Computed values

At the DD-r2SCAN level, V$_\text{O}$–C$_\text{Si}$ in quartz (silica) (P3$_2$21) (charge-state-specific ground-state geometry) (remark: depends on the cell's size; not checked against measurements) shows a relaxation volume (charge -2, Fermi level at the valence band top) of -9.3 Å³, a relaxation volume (charge -2, Fermi level at the conduction band bottom) of -50.7 Å³, a slope of the formation energy with tensile biaxial strain in the (001) plane (charge -2, Fermi level at the valence band top) of 8 meV/%, a slope of the formation energy with tensile strain under uniaxial stress along [100] (charge -2, Fermi level at the valence band top, minimum over orientations) of -50 meV/% and a slope of the formation energy with tensile strain under uniaxial stress along [100] (charge -2, Fermi level at the valence band top, maximum over orientations) of 55 meV/%. At the r2SCAN + T-matrix and Boltzmann transport level, a Li$_\text{i}$ center in indium gallium zinc oxide (ZnInGaO$_4$) (R3m) (ordered cell, defect charge +1, defect density 1e20 cm⁻³, scattering by free carriers not included) (remark: this method missed its lab check on dopants that give free carriers; the defect's scattering is probably a little low; the real, disordered material conducts heat much less well) shows a mean phonon-defect scattering rate from the force-constant change alone (0.5 THz) of 0.014 ns⁻¹, a mean phonon-defect scattering rate from the force-constant change alone (1 THz) of 0.21 ns⁻¹, a mean phonon-defect scattering rate from the force-constant change alone (1.5 THz) of 1.3 ns⁻¹, a mean phonon-defect scattering rate from the force-constant change alone (2 THz) of 4.5 ns⁻¹, a mean phonon-defect scattering rate from the force-constant change alone (3 THz) of 48 ns⁻¹ and a mean phonon-defect scattering rate from the force-constant change alone (4 THz) of 53 ns⁻¹.